Task: estimate the r2SCAN+D4 result for ordered Hf₀.₅Ti₀.₅Cl₂ (Pmn2₁).
Answer: mass density 4.81 g/cm^3 and E_hull (compound itself excluded from the hull) 45 meV atom⁻¹

Q: What does rev-vdW-DF2 give for Sn₂OBrF (C2/m)?
A: The mass density is 4.86 g/cm^3.

Task: estimate the DFT (r2SCAN) result for hafnium niobium hydride (HfNbH₃) (R3m).
Answer: mass density 9.46 g/cm^3, E_coh 4.33 eV atom⁻¹ and DOS at EF 0.21 per eV per atom

Task: estimate the DFT (r2SCAN) result for Li₃BiBrCl₅ (P1).
Answer: mass density 3.24 g/cm^3 and E_coh 3.12 eV atom⁻¹

Task: estimate the DFT (r2SCAN) result for Si₂B₃O₄N₃ (Cm) (no spin).
Answer: mass density 2.18 g/cm^3 and E_coh 6.63 eV atom⁻¹

Task: estimate the DFT (r2SCAN) result for α-NaFeO2-type potassium bismuth disulfide.
Answer: mass density 4.75 g/cm^3, E_hull (compound itself excluded from the hull) -68 meV atom⁻¹ and E_coh 3.19 eV atom⁻¹

Q: What does DFT (r2SCAN) give for lithium cobalt aluminum oxide (Li₄CoAl₃O₈) (R3̄m)?
A: The mass density is 3.85 g/cm^3, the E_hull (compound itself excluded from the hull) is 1 meV atom⁻¹ and the E_coh is 5.45 eV atom⁻¹.

Q: What does DFT-PBEsol give for sodium hydroselenide (Pmn2₁)?
A: The mass density is 3.02 g/cm^3.

Task: estimate the r2SCAN+rVV10 result for BiB₃SeS₅ (P2₁/c).
Answer: mass density 3.54 g/cm^3 and E_coh 4.37 eV atom⁻¹

Experiment gives Cu2SiS3 (Cc) a density of 3.63 g/cm³ (low-temperature).
Task: estimate the r2SCAN+rVV10 result for monoclinic Cu2SiS3 (Cc).
Answer: mass density 4.04 g/cm^3, E_hull (compound itself excluded from the hull) 3 meV atom⁻¹ and E_coh 4.27 eV atom⁻¹

Q: What does DFT (r2SCAN) give for copper molybdenum telluride (Cu₂MoTe₄) (I4̄2m)?
A: The mass density is 6.00 g/cm^3, the E_hull (compound itself excluded from the hull) is 24 meV atom⁻¹ and the E_coh is 3.36 eV atom⁻¹.

Task: estimate the DFT (r2SCAN) result for magnesium tantalum hydride (MgTa₃H₄) (C2/m).
Answer: mass density 11.31 g/cm^3, E_hull (compound itself excluded from the hull) 152 meV atom⁻¹, E_coh 4.44 eV atom⁻¹ and DOS at EF 0.27 per eV per atom

Task: estimate the DFT (r2SCAN) result for CaBe2As2 (P-3m1).
Answer: mass density 3.92 g/cm^3, E_hull (compound itself excluded from the hull) -112 meV atom⁻¹ and E_coh 3.84 eV atom⁻¹

Experimentally, Ge2Sb2Te5 (P-3m1) has a density of 6.441 g/cm³ (trigonal, X-ray density).
Task: estimate the r2SCAN+D4 result for hexagonal GST225.
Answer: mass density 6.31 g/cm^3 and E_hull (compound itself excluded from the hull) 24 meV atom⁻¹

Task: estimate the DFT (r2SCAN) result for lanthanum molybdenum nitride (LaMoN₃) (R3c).
Answer: mass density 7.00 g/cm^3, E_hull (compound itself excluded from the hull) -7 meV atom⁻¹ and E_coh 5.88 eV atom⁻¹

Q: What does DFT (r2SCAN) give for Bi₂HgSe₂Cl₄ (C2/m)?
A: The mass density is 6.18 g/cm^3 and the E_coh is 2.54 eV atom⁻¹.